Calculated properties

CoNi2Al3 (C2/m) was studied in DFT (PBE), where its average volume per atom equals 12.0 A^3/atom.

Within DFT (PBE), AuZn3 (Pm-3m) is found to have a bulk modulus K of 94 GPa.

tetragonal In6ScBN8 (P-42m, #111) was studied in GFN1-xTB (tight binding), where its GH equals 35.39 GPa, its polycrystalline Young's modulus (Hill) equals 94.75 GPa, its C11 equals 136.8 GPa, its C12 equals 76.23 GPa, its C13 equals 79.07 GPa and its C33 equals 139.7 GPa.

cubic ordered Sr0.5Ba0.5HfO3 (Fm-3m, #225) was studied in PBE0, where its computed smallest direct gap equals 5.991 eV.